Simulation summary

Compound & Symmetry & expt. & Method & Result \\
\hline
CuCr$_5$S$_8$ & F$\bar{4}$3m & - & r²SCAN & ρ 3.91 g/cm^3; energy above the lowest-energy combination of other phases 15 meV/atom; cohesive energy 4.16 eV/atom; density of states at the Fermi energy 0.35 per eV per atom \\
Tl$_2$PdAs$_4$Se$_8$ & C2/c & - & r²SCAN+rVV10 & ρ 5.91 g/cm^3; energy above the lowest-energy combination of other phases 45 meV/atom; cohesive energy 3.08 eV/atom \\
antifluorite Mg$_2$Ge & - & density = 3.08 g/cm³ (antifluorite) & r²SCAN & ρ 3.12 g/cm^3; energy above the lowest-energy combination of other phases -101 meV/atom; cohesive energy 2.79 eV/atom \\
MgRh$_2$TiO$_6$ & R3 & - & r²SCAN+U & ρ 5.95 g/cm^3; energy above the lowest-energy combination of other phases 59 meV/atom \\
TiV2B6 & Cmmm & - & PBEsol & ρ 5.02 g/cm^3; energy above the lowest-energy combination of other phases 9 meV/atom; density of states at the Fermi energy 0.37 per eV per atom \\
Y$_2$PaRu$_2$ & C2/c & - & r²SCAN & ρ 8.82 g/cm^3; energy above the lowest-energy combination of other phases 34 meV/atom; cohesive energy 5.95 eV/atom; density of states at the Fermi energy 1.06 per eV per atom \\
TaW$_2$ & P4/mmm & - & r²SCAN & ρ 18.43 g/cm^3; energy above the lowest-energy combination of other phases 18 meV/atom; cohesive energy 8.07 eV/atom; density of states at the Fermi energy 0.41 per eV per atom \\
MgCoB4 & Pbam & - & r²SCAN & ρ 4.18 g/cm^3; energy above the lowest-energy combination of other phases -5 meV/atom; cohesive energy 5.43 eV/atom; density of states at the Fermi energy 0.12 per eV per atom \\
InSbTe$_4$ & C2/m & - & r²SCAN+rVV10 & ρ 6.65 g/cm^3; energy above the lowest-energy combination of other phases 89 meV/atom; cohesive energy 2.72 eV/atom; density of states at the Fermi energy 0.45 per eV per atom \\
Co$_3$Mn$_3$Ge$_2$Te$_4$ & P$\bar{6}$m2 & - & r²SCAN & ρ 6.62 g/cm^3; energy above the lowest-energy combination of other phases 135 meV/atom; cohesive energy 3.62 eV/atom; density of states at the Fermi energy 0.58 per eV per atom \\
Sc$_3$ON & R$\bar{3}$ & - & r²SCAN & ρ 3.99 g/cm^3; energy above the lowest-energy combination of other phases 190 meV/atom; cohesive energy 5.97 eV/atom; density of states at the Fermi energy 0.55 per eV per atom \\
TlSn2Sb & P4/mmm & - & r²SCAN+rVV10 & ρ 8.41 g/cm^3; energy above the lowest-energy combination of other phases 185 meV/atom; cohesive energy 2.86 eV/atom; density of states at the Fermi energy 0.51 per eV per atom \\
TiAuIn & P$\bar{4}$m2 & - & r²SCAN & ρ 9.60 g/cm^3; cohesive energy 3.84 eV/atom \\
Rb$_6$GaP$_2$ & Ibam & - & r²SCAN & ρ 2.23 g/cm^3; energy above the lowest-energy combination of other phases 67 meV/atom; cohesive energy 1.87 eV/atom; density of states at the Fermi energy 0.32 per eV per atom \\
La9Cu4Pd5O18 & P4/mmm & - & r²SCAN & ρ 7.68 g/cm^3; energy above the lowest-energy combination of other phases 317 meV/atom; cohesive energy 5.61 eV/atom; density of states at the Fermi energy 0.24 per eV per atom \\
Sn3IrF3 & R-3c & - & r²SCAN & ρ 7.56 g/cm^3; energy above the lowest-energy combination of other phases -58 meV/atom; cohesive energy 4.46 eV/atom \\
Li$_2$ZnGeSe$_4$ & I$\bar{4}$ & Li2ZnGeSe4 (monoclinic, Pc): density = 4.193 g/cm³ (calculated from X-ray cell) & PBEsol & ρ 4.23 g/cm^3; energy above the lowest-energy combination of other phases -15 meV/atom \\
GePo & R3m & - & r²SCAN+rVV10 & ρ 7.95 g/cm^3; energy above the lowest-energy combination of other phases 97 meV/atom; cohesive energy 3.17 eV/atom \\
Ba$_7$Ca$_2$Mn$_5$O$_{20}$ & Amm2 & - & r²SCAN+U & ρ 5.40 g/cm^3; energy above the lowest-energy combination of other phases -8 meV/atom \\
YReC2 & P63/mmc & - & r²SCAN & ρ 10.31 g/cm^3; energy above the lowest-energy combination of other phases 188 meV/atom; cohesive energy 6.91 eV/atom; density of states at the Fermi energy 0.08 per eV per atom \\
ScHf$_4$Ir$_3$Pt$_2$Sn$_2$Bi$_2$Te & Cm & - & r²SCAN & ρ 12.87 g/cm^3; energy above the lowest-energy combination of other phases 41 meV/atom; cohesive energy 5.96 eV/atom \\
FeSbO$_4$ & Cmmm & FeSbO4 (rutile, P42/mnm): density = 6 g/cm³ (powder) & r²SCAN+U & ρ 6.01 g/cm^3; energy above the lowest-energy combination of other phases -75 meV/atom \\
chalcopyrite MgSiP$_2$ & - & density = 2.29 g/cm³ (chalcopyrite, from lattice constants) & r²SCAN+rVV10 & ρ 2.29 g/cm^3; energy above the lowest-energy combination of other phases -78 meV/atom; cohesive energy 3.95 eV/atom \\
Fe$_3$NiP$_{10}$S$_2$ & P$\bar{1}$ & - & PBEsol & ρ 4.40 g/cm^3; energy above the lowest-energy combination of other phases 15 meV/atom; density of states at the Fermi energy 0.06 per eV per atom \\